When a Ga vacancy decorated with 3 H near the a-Al2O3/a-InGaZnO4 heterointerface (0.4 Å from interface 1 on the amorphous InGaZnO4 side) is calculated with HSE06 (remark: one site in one model; a metastable level; includes a wider rearrangement of the stack; this method missed its lab check), the thermodynamic charge-state transition energy (+4/+3) measured from the valence band top of amorphous InGaZnO4 is 2.14 eV and the thermodynamic charge-state transition energy (+3/+2) measured from the valence band top of amorphous InGaZnO4 is 1.11 eV.

When Al substituting for Ga together with added F near the amorphous SiO2/amorphous InGaZnO4 interface (structural model 2) (4.1 Å from interface 1 on the amorphous InGaZnO4 side) is calculated with TASK (remark: one site in one model; one charge is only metastable; the glass itself may hold the carrier; includes a wider rearrangement of the stack; the same calculation in HSE06 missed its lab check), the thermodynamic charge-state transition energy (+1/-1) measured from the valence band top of amorphous InGaZnO4 is -0.09 eV and the thermodynamic charge-state transition energy (0/-1) measured from the valence band top of amorphous InGaZnO4 is -0.51 eV.